Computed values

[r²SCAN] TiPdSi (titanium palladium silicide) [Pnma], As_{Si}, 1 in 16: substitution energy = 0.1 eV
[PET-OMAD-S+D3(BJ) (machine-learned potential)] Al2Te2BrI [Cm], As substituting for Te (site 1 of 2), 1 in 12: substitution energy = 0.9 eV
[r2SCAN+SOC] intermetallic Na10SrSn12 [I-43m], K_{Na} (4-fold site), 1 in 20 (remark: doubtful: it includes the strain energy of another functional's geometry): substitution energy = -0.1 eV
[MS0] intermetallic InGa3 [P4mm], Cd_{In}, 1 in 8 (remark: doubtful: it includes the strain energy of another functional's geometry): substitution energy = 0.0 eV
[r2SCAN+D3(BJ)] GaAl4BP6 [P1], Pb substituting for Al (site 2 of 4), 1 in 8 (remark: doubtful: it includes the strain energy of another functional's geometry): substitution energy = 2.6 eV
[GGA-PBEsol] Y2Cr2CSi2 [C2/m], Sb_{Si}, 1 in 8: substitution energy = 0.8 eV
[r2SCAN+rVV10] intermetallic Ru2PtNiAl4 [P4mm], In_{Ru} (14-fold site), 1 in 8: substitution energy = 1.7 eV
[r²SCAN] CaFeCoC2 (calcium iron cobalt carbide) [I-4m2], Zr_{Ca}, 1 in 5: substitution energy = 0.7 eV